{"formula": "monoclinic intermetallic IrMn", "sg": "#12", "case": "(001) biaxial strain, ε = -1.5%", "xc": "DFT-PBEsol", "magnetic moment [μB/atom]": 0.00}
{"formula": "Ba2LaNbO6", "sg": "C2/m", "case": "+1.5% biaxial strain in the (010) plane, other dimensions held", "xc": "DFT-PBEsol", "remark": "doubtful: the k-points may have missed a band edge, or a crossing of bands", "hole mass (harmonic mean over directions) [m_e]": 3.269}
{"formula": "cubic titanium germanide TiGe", "sg": "#216", "xc": "r2SCAN+rVV10", "formation energy [eV/atom]": 0.37}
{"formula": "hexagonal cesium silver oxide Cs3AgO", "sg": "#194", "case": "(10-10) in-plane biaxial strain of -3%, no out-of-plane cell relaxation", "xc": "DFT (LDA)", "remark": "doubtful", "hole mass (harmonic mean over directions) [m_e]": 5.186}
{"formula": "tetragonal ordered Sn0.5Ge1.5Pb", "sg": "#119", "case": "(001) biaxial strain, ε = +0.75%", "xc": "r2SCAN+D3(BJ)", "density of states within about 0.2 eV of the Fermi level [states/eV per atom]": 0.127}
{"formula": "In3P2As", "sg": "P3m1", "xc": "DFT-PBEsol", "calculated band gap [eV]": 0.15}
{"formula": "trigonal ordered Sn0.2Si0.8C", "sg": "#156", "case": "at a pressure of 1.5 GPa", "xc": "HSE06@PBE", "calculated band gap [eV]": 1.48}
{"formula": "rhombohedral calcium magnesium zinc oxide Ca2MgZn3O6", "sg": "#146", "case": "(0001) biaxial strain, ε = -3%", "xc": "rigid-ion Morse (force field)", "energy relative to the unstrained cell [meV/atom]": 9.162, "mean in-plane stress, positive in tension [GPa]": -3.799}